Within HSE06 on r2SCAN geometries, an O atom (bonded to 1 In, 1 Ga and 1 Zn; to 2 In, 1 Ga and 1 Zn without the defect; 2.32 Å from the defect) at interstitial H (charge -1; as a hydroxyl; nearest metals Zn at 2.5 Å, In at 2.5 Å, In at 2.7 Å, Zn at 2.7 Å and Zn at 2.8 Å) in amorphous InGaZnO4 (cooled at 270 K/ps) (remark: such values missed their lab check; a learned potential made the glass; the structure isn't a minimum in HSE06; it may ionize in a larger cell; metals trap two of the electrons, and in HSE06 such forms are almost never as stable as charge +1; includes a lasting rearrangement of the glass) is found to have a ¹⁷O quadrupolar coupling constant C_Q of 3.93 MHz.